Calculated properties

With PBEsol, we obtain for the (100) facet of tetragonal AlInZr₂ (No. 119) (6.2 Å thin film) a surface energy γ of 1.72 J m-2.